Computed values

PBEsol run on CoCuGa2 in Fm-3m, No. 225 finished: lowest optical phonon at the zone centre (negative if imaginary) = 133.1 cm⁻¹
PET-OMAD-S (machine-learned potential) run on Ti2NbCN2 in P3m1, No. 156 finished: lowest optical phonon at the zone centre (negative if imaginary) = 154.2 cm⁻¹